Calculated properties

formula & case & functional & remark & O 1s binding energy shift without final-state effects, relative to the O average in the defect-free film [eV] & change in the atom's initial-state O 1s binding energy on introducing the defect [eV] \\
\hline
amorphous indium gallium zinc oxide with an atomic ratio of In:Ga:Zn = 2:1:3 & O atom (bonded to 2 In and 2 Zn; 2.65 Å from the defect) at an O vacancy holding one H (charge -1; as H on metal; the missing O was bonded to 1 In, 1 Ga and 2 Zn; nearest metals In at 1.9 Å, Ga at 1.9 Å, Zn at 2.4 Å, Zn at 2.4 Å and Zn at 3.4 Å) & DFT-r2SCAN & not checked against measurements; a learned potential made the glass; it may ionize in a larger cell; metals trap two of the electrons, and in HSE06 such forms are almost never as stable as charge +1; without the cell's charged background, about 0.2 eV higher per unit of positive charge; with the core hole its sign may differ & -0.16 & 0.16 \\